| crystal | case | method | remark | mean Cl-Mg ICOHP (added Cl bonded to 3 Mg) [eV] | mean Cl-Mg bond order ICOBI (added Cl bonded to 3 Mg) |
|---|---|---|---|---|---|
| MgO(100) from a bare start, with 5.7 O per nm² substituted, each by 2 Cl | simulation cell with a 1.41 nm² cross-section parallel to the surface | r2SCAN+rVV10 | a rebuilt layer, which a real surface needn't reach; from a provisional projection | -1.10 | 0.14 |